First-principles data

r2SCAN run on BaMgSiO4 (P63, No. 173) finished: energy of formation = -3.16 eV/atom
r2SCAN run on Ce2Ti2O5S2 (I4/mmm, No. 139) finished: energy of formation = -3.17 eV/atom